DFT results

PBE+D3(BJ) run on ordered WSe1.25Te0.75 (P3m1, #156) finished: lattice constant a = 3.360 Å, lattice constant c = 26.30 Å, density = 9.771 g/cm³, mean distance to the nearest neighbour = 2.588 Å, shortest distance from W to its first shell of neighbours = 2.543 Å, longest distance from W to its first shell of neighbours = 2.713 Å
DFT (PBE) run on A-Gd2O3, ε_[0001] = +0.8%, uniaxial finished: lattice constant a = 3.736 Å, lattice constant c = 6.008 Å, density = 8.288 g/cm³, mean distance to the nearest neighbour = 2.325 Å, shortest distance from Gd to its first shell of neighbours = 2.250 Å, longest distance from Gd to its first shell of neighbours = 2.625 Å [measured: unstrained Gd2O3 (Ia-3): density = 7.61 g/cm³]
DFT (PBEsol) run on CdS3SeZn3 (Pm, #6), under biaxial strain of +0.5% in the (001) plane finished: lattice constant a = 6.469 Å, lattice constant b = 3.923 Å, lattice constant c = 6.760 Å, density = 4.683 g/cm³, mean distance to the nearest neighbour = 2.360 Å, shortest distance from Zn to its first shell of neighbours = 2.305 Å
DFT (PBE) run on NbFe2As12 (C2/c) finished: lattice constant a = 17.78 Å, lattice constant b = 6.126 Å, lattice constant c = 11.46 Å, β of the conventional cell = 117.1 °
PBE+U run on Li2Fe2B2O7 (P-31c) finished: lattice constant a = 4.916 Å, lattice constant c = 14.46 Å
DFT (PBE) run on ordered Ge0.5Si2.5N4 (Pm, #6), ε_[010] = +1%, uniaxial finished: lattice constant a = 7.703 Å, lattice constant b = 2.984 Å, lattice constant c = 7.727 Å, density = 3.501 g/cm³, mean distance to the nearest neighbour = 1.751 Å, shortest distance from Ge to its first shell of neighbours = 1.818 Å
PBE+D3(BJ) run on Ga4Te2SeS (P3m1) finished: lattice constant a = 3.903 Å, lattice constant c = 16.02 Å, density = 5.067 g/cm³, mean distance to the nearest neighbour = 2.503 Å
DFT (LDA) run on ordered Mg0.5Zn0.5Se (R3m, #160), under biaxial strain of +0.75% in the (0001) plane finished: lattice constant a = 4.071 Å, lattice constant c = 19.83 Å, density = 4.333 g/cm³, mean distance to the nearest neighbour = 2.454 Å, shortest distance from Mg to its first shell of neighbours = 2.514 Å, longest distance from Mg to its first shell of neighbours = 2.554 Å
DFT (PBE) run on Al7IrPt4 (P2/m, #10) finished: lattice constant a = 5.173 Å, lattice constant b = 4.335 Å, lattice constant c = 9.578 Å, density = 9.236 g/cm³, mean distance to the nearest neighbour = 2.502 Å, β of the conventional cell = 103.5 °
DFT (PBEsol) run on ordered PtGe0.5Si0.5 (Pmn2_1, #31) finished: lattice constant a = 3.626 Å, lattice constant b = 5.708 Å, lattice constant c = 6.002 Å, density = 13.12 g/cm³, mean distance to the nearest neighbour = 2.459 Å
DFT (PBEsol) run on HfZr5N6 (C2/m), +1% biaxial strain in the (100) plane finished: lattice constant a = 16.87 Å, lattice constant b = 3.194 Å, lattice constant c = 5.615 Å, density = 8.365 g/cm³, mean distance to the nearest neighbour = 2.263 Å, shortest distance from Zr to its first shell of neighbours = 2.271 Å
DFT (PBEsol) run on O6Pb2SnZr (I4/m, #87), under 8 GPa finished: lattice constant a = 5.651 Å, lattice constant c = 8.206 Å, density = 9.128 g/cm³, mean distance to the nearest neighbour = 2.147 Å, shortest distance from O to its first shell of neighbours = 2.033 Å, longest distance from O to its first shell of neighbours = 2.060 Å
DFT (PBE) run on CoMoW3Zr9 (P6_3/mmc, #194) finished: lattice constant a = 8.803 Å, lattice constant c = 8.457 Å
DFT (PBE) run on TaNb5P6 (Imm2), -2.4% biaxial strain in the (010) plane finished: lattice constant a = 3.260 Å, lattice constant b = 10.25 Å, lattice constant c = 11.15 Å, density = 7.413 g/cm³, mean distance to the nearest neighbour = 2.514 Å, shortest distance from Ta to its first shell of neighbours = 2.527 Å
DFT (PBE) run on Nb2AsP (Imm2), +0.5% biaxial strain in the (001) plane finished: lattice constant a = 3.401 Å, lattice constant b = 3.446 Å, lattice constant c = 11.54 Å, density = 7.166 g/cm³, mean distance to the nearest neighbour = 2.570 Å, shortest distance from As to its first shell of neighbours = 2.619 Å
DFT (PBEsol) run on C4PtSnTa4 (P3m1, #156), under 1.5 GPa finished: lattice constant a = 3.570 Å, lattice constant c = 14.00 Å, density = 11.67 g/cm³, mean distance to the nearest neighbour = 2.132 Å, shortest distance from Pt to its first shell of neighbours = 2.516 Å, longest distance from Pt to its first shell of neighbours = 2.657 Å